BeScSi (P6₃/mmc, No. 194), spin-orbit: if heavy by phonons alone in r2SCAN, at 300 K → resistivity due to electron-phonon scattering at room temperature 14.35 μΩ-cm, r2SCAN electron mean free path at room temperature, including any spin-orbit correction 9.5 nm